Computed values

[r2SCAN+rVV10//rev-vdW-DF2] overall reaction 5 Ti(C6H6)2(g) + 3 SiH3N(CH3)2(g) → Ti5Si3(s) + 10 C6H6(g) + 3 CH3NCH2(g) + 6 H2(g) (remark: this method missed its lab check, putting depositions too far uphill): reaction energy without zero-point or thermal corrections = -1.16 eV, ΔG_rxn (200 °C, each gas at 1 bar) = -8.47 eV, ΔG_rxn (300 °C, each gas at 1 bar) = -9.86 eV, ΔG_rxn (400 °C, each gas at 1 bar) = -11.26 eV
[rev-vdW-DF2] the reaction CoCp2(g) + 10 O2(g) → Co(s) + 10 CO2(g) + 5 H2(g) (remark: this method missed its lab check, putting depositions too far uphill): reaction energy without zero-point or thermal corrections = -41.04 eV, ΔG_rxn (200 °C, each gas at 1 bar) = -43.48 eV, ΔG_rxn (300 °C, each gas at 1 bar) = -43.88 eV, ΔG_rxn (400 °C, each gas at 1 bar) = -44.29 eV
[rev-vdW-DF2] the reaction W(C6H6)2(g) + 6 HCHO(g) → W(s) + 6 C2H2(g) + 6 CO(g) + 6 H2(g) (remark: this method missed its lab check, putting depositions too far uphill): reaction energy without zero-point or thermal corrections = 14.29 eV, ΔG_rxn (200 °C, each gas at 1 bar) = 4.93 eV, ΔG_rxn (300 °C, each gas at 1 bar) = 3.30 eV, ΔG_rxn (400 °C, each gas at 1 bar) = 1.65 eV